rock-salt HfN (#225) / r2SCAN / electronic density of states near the Fermi level (within about 0.2 eV) 0.294 states/eV per atom / Fermi velocity averaged over the Fermi surface 11.14 10⁵ m/s